{"formula": "Cs2SrZn2SeS3", "sg": "Cm", "xc": "DFT-HSE06", "remark": "doubtful: it includes the strain energy of another functional's geometry", "energy of mixing from Cs2SrZn2Se4 and Cs2SrZn2S4 in the C2/m structure [meV/atom]": -0.872}